{"formula": "Al2CuIr", "sg": "No. 123", "xc": "PET-OMAD-S (machine-learned potential)", "remark": "without LO-TO splitting", "highest Γ-point phonon frequency [cm^-1]": 392}
{"formula": "SnAg7", "sg": "No. 225", "case": "+1.5% biaxial strain in the (111) plane", "xc": "HSE12s", "atomic volume [Å^3/atom]": 18.8}
{"formula": "BaLaZn3In", "sg": "P3m1", "xc": "HSE12", "atomic volume [Å^3/atom]": 27.9}
{"formula": "MoN2 (molybdenum dinitride)", "sg": "No. 187", "case": "-3% biaxial strain in the (0001) plane, other dimensions held", "xc": "HSE06", "theoretical smallest direct gap [eV]": 1.926}
{"formula": "BaMg2Au", "sg": "R3m", "xc": "MACE-MPA-0 (machine-learned potential)", "remark": "without LO-TO splitting", "highest Γ-point phonon frequency [cm^-1]": 258}
{"formula": "GaCsTe2", "sg": "No. 15", "xc": "DD-RSH-CAM", "theoretical Eg [eV]": 2.65}
{"formula": "ordered In0.2Ga0.4Al0.4As", "sg": "No. 119", "xc": "revTPSS", "remark": "doubtful: it includes the strain energy of another functional's geometry", "formation energy [eV/atom]": -0.32}
{"formula": "InScTe3", "sg": "No. 11", "xc": "PBEsol", "remark": "without LO-TO splitting", "highest Γ-point phonon frequency [cm^-1]": 246}
{"formula": "ordered Sn0.2Si0.8C", "sg": "No. 82", "xc": "r2SCAN", "atomic volume [Å^3/atom]": 11.3}
{"formula": "YbHgSn", "sg": "P63mc", "case": "+2% biaxial strain in the (0001) plane", "xc": "WC", "remark": "doubtful", "DOS within ~0.2 eV of EF [states/eV per atom]": 1.203}
{"formula": "ZnMg2O3", "sg": "No. 139", "case": "+1.6% uniaxial strain along [001], other dimensions held", "xc": "HSE06", "theoretical smallest direct gap [eV]": 5.013}
{"formula": "ordered Ba0.5Sr0.5SnSe2", "sg": "No. 10", "xc": "r2SCAN", "unit-cell edge length a [angstrom]": 7.687, "lattice parameter b [angstrom]": 4.434, "c [angstrom]": 7.687, "density [g/cc]": 5.230, "average nearest-neighbor distance [angstrom]": 3.095, "β angle of the conventional unit cell [°]": 109.4}
{"formula": "Pb2ZnSe3", "sg": "No. 164", "xc": "PBEsol", "formation energy [eV/atom]": -0.46}
{"formula": "silicon-III", "case": "-2% biaxial strain in the (001) plane", "xc": "SCC-DFTB (tight binding)", "strain energy per atom [meV/atom]": 10.57, "mean in-plane stress (negative in compression) [GPa]": -4.692}
{"formula": "CuPt-ordered InAlP2", "sg": "R3m", "case": "-3% biaxial strain in the (0001) plane", "xc": "PBEsol", "lowest Γ-point phonon frequency excluding acoustic modes (imaginary reported as negative) [cm^-1]": 70.50, "average lattice thermal conductivity at 300 K [W/(m·K)]": 33.69, "in-plane (⊥ c) lattice thermal conductivity at 300 K [W/(m·K)]": 36.21, "κL along the c axis at 300 K [W/(m·K)]": 28.65, "Tr(κL)/3 at 300 K with zero isotopic mass variance [W/(m·K)]": 33.80}
{"formula": "AlCo2FeC", "sg": "No. 123", "xc": "PBEsol", "formation energy [eV/atom]": -0.28}